Computed values

| compound | space group | system | theory | E_strained − E_unstrained [meV atom⁻¹] | uniaxial stress (tension positive) [GPa] |
|---|---|---|---|---|---|
| Pt2CoMn | #47 | under uniaxial strain of -1.2% in the [100] direction | PET-OMat-S (machine-learned potential) | 2.681 | -5.757 |